DFT results

At the PBE+D3(BJ) level, Mo4S5Te3 (space group Pm) (remark: doubtful: the gap is so narrow that the bands may be inverted) shows a harmonic average of the effective mass of holes over crystal directions of 0.876 m_e.